DFT results

Q: What does BEEF-vdW on rescaled rev-vdW-DF2 geometries give for Pd_Si in NbSi2(10-12) (Si termination, depth 1.9 Å) (remark: the same calculation in rev-vdW-DF2 missed its lab check on pure metals)?
A: The E_f(Pd_Si) with respect to solid Pd and Si is 1.28 eV and the ΔE_seg (this site minus the equivalent site at 4.1 Å depth) is -0.26 eV.

Q: What does BEEF-vdW on rescaled rev-vdW-DF2 geometries give for the TiN(100) surface with one top-plane N atom replaced by Si (Si moves off-site on relaxation) (remark: the same calculation in rev-vdW-DF2 missed its lab check on pure metals)?
A: The defect formation energy of substitutional Si at N site, referenced to elemental solid Si and gaseous NH3 minus 3/2 H2 is 1.63 eV.

Task: estimate the BEEF-vdW on rescaled rev-vdW-DF2 geometries result for one palladium atom incorporated on the tantalum sublattice of TaSi2 at 0.8 Å below the silicon-terminated (10-12) face (remark: the same calculation in rev-vdW-DF2 missed its lab check on pure metals).
Answer: E_f(Pd_Ta) with respect to solid Pd and Ta 0.57 eV and ΔE_seg (this site minus the equivalent site at 4.2 Å depth) -1.38 eV

Task: estimate the rev-vdW-DF2 result for Nb-substituted hexagonal MoSi2(10-11) (one Mo site, 1.2 Å below the Si-terminated surface) (remark: this method missed its lab check on pure metals).
Answer: E_f(Nb_Mo) with respect to solid Nb and Mo -0.14 eV and ΔE_seg (this site minus the equivalent site at 4.6 Å depth) 0.05 eV

Q: What does PBEsol on r²SCAN geometries give for V on W's site in amorphous Ni55W45 (mean over sites) (remark: not checked against measurements; a learned potential made the glass; only 1 site gave a value)?
A: The E_sub (vs. bulk V and bulk W) is -0.26 eV.

Task: estimate the r²SCAN+rVV10 on rescaled rev-vdW-DF2 geometries result for one Sc atom filling a single Ti vacancy 1.8 Å beneath the Si-terminated (111) facet of TiSi2 (C54) (cell edges a₀ < b₀ < c₀) (remark: the same calculation in rev-vdW-DF2 missed its lab check on pure metals; the clean surface is partly reconstructed).
Answer: E_f(Sc_Ti) with respect to solid Sc and Ti 0.03 eV and ΔE_seg (this site minus the equivalent site at 4.7 Å depth) -0.76 eV

Q: What does r²SCAN+rVV10 on rescaled rev-vdW-DF2 geometries give for Ag in place of one Ni atom 2.0 Å below the ferromagnetic Ni(111) surface (remark: the same calculation in rev-vdW-DF2 missed its lab check on pure metals)?
A: The substitution energy of Ag for Ni relative to solid Ag and ferromagnetic bulk Ni is 1.32 eV and the ΔE_seg (this site minus the equivalent site at 4.0 Å depth) is -0.03 eV.

Q: What does RPBE on rescaled rev-vdW-DF2 geometries give for Rh_Si in ZrSi2(021) (Si termination, depth 0.4 Å) (c shortest, b longest axis, Rh relaxes away from the substitutional position) (remark: the same calculation in rev-vdW-DF2 missed its lab check on pure metals)?
A: The E_f(Rh_Si) with respect to solid Rh and Si is -1.27 eV and the ΔE_seg (this site minus the equivalent site at 5.3 Å depth) is -1.50 eV.

Q: What does PBEsol on r²SCAN geometries give for Mo-site Pt in amorphous Mo2C (unweighted average over sites) (remark: not checked against measurements; a learned potential made the glass)?
A: The E_sub (vs. bulk Pt and bulk Mo) is 0.26 eV.

Q: What does RPBE on rescaled rev-vdW-DF2 geometries give for Hf substituting for one Ni atom at a depth of 0.1 Å in Ni/Si-terminated NiSi(010) (axis convention b < a < c, Hf relaxes away from the substitutional site) (remark: the same calculation in rev-vdW-DF2 missed its lab check on pure metals; metastable, as a structure with a displaced host atom lies lower)?
A: The substitution energy of Hf for Ni relative to solid Hf and ferromagnetic bulk Ni is 0.24 eV and the ΔE_seg (this site minus the equivalent site at 5.0 Å depth) is -1.83 eV.

Task: estimate the r²SCAN+rVV10 on rescaled rev-vdW-DF2 geometries result for a single nickel atom substituted into the titanium lattice 4.5 Å beneath the (0001) face (remark: the same calculation in rev-vdW-DF2 missed its lab check on pure metals; magnetic, but relaxed without spin).
Answer: energy change on replacing one Ti with Ni (solid Ti and ferromagnetic solid Ni reservoirs) -0.05 eV

Task: estimate the RPBE on r²SCAN geometries result for W-site Mg in amorphous WSi2 (unweighted average over sites) (remark: not checked against measurements; a learned potential made the glass).
Answer: E_sub (vs. bulk Mg and bulk W) 1.19 eV

Q: What does r²SCAN+rVV10 on rescaled rev-vdW-DF2 geometries give for a substitutional rhodium impurity on a host site 3.9 Å below the stepped (10-15) face of ruthenium (remark: the same calculation in rev-vdW-DF2 missed its lab check on pure metals)?
A: The E_f(Rh_Ru) with respect to solid Rh and Ru is -0.02 eV.

Task: estimate the r²SCAN+rVV10 on rescaled rev-vdW-DF2 geometries result for the (110) face of rhodium with one scandium atom incorporated substitutionally in its first atomic layer (remark: the same calculation in rev-vdW-DF2 missed its lab check on pure metals).
Answer: E_f(Sc_Rh) with respect to solid Sc and Rh -3.18 eV

Task: estimate the rev-vdW-DF2 result for substitutional S at a top-layer Al site of the Al-terminated NiAl(100) surface (remark: this method missed its lab check on pure metals; the clean slab may be magnetic; metastable, as the impurity lies over 1 eV lower away from the site).
Answer: reaction energy for substituting S for Al, consuming H2S(g) and releasing H2(g) and Al(s) 0.05 eV

Task: estimate the rev-vdW-DF2 result for Pd_Si in IrSi(011) (Si termination, depth 1.5 Å) (axes chosen so that b < a < c) (remark: this method missed its lab check on pure metals; a whole plane shifted sideways, so it may depend on the slab's size).
Answer: E_f(Pd_Si) with respect to solid Pd and Si 2.62 eV